First-principles data

compound & space group & theory & remark & result \\
\hline
Ti3Sn & Pm-3m, no. 221 & DFT-PBEsol & - & magnetization M 0.00 μB/atom \\
(101)-oriented Tl2BiSbTe4 surface & P2/m, no. 10 & r²SCAN+rVV10 & - & surface energy γ 0.37 J/m^2 \\
Th3P4-type La3Te4 & - & DFT-PBEsol & - & ρ 7.13 g/cm^3; ΔE vs. competing phases -17 meV/atom; DOS at E_F 0.89 per eV per atom \\
MnP4O11 & P2_1/c, no. 14 & r²SCAN+U & the magnetic order is undecided & magnetization M 0.00 μB/atom \\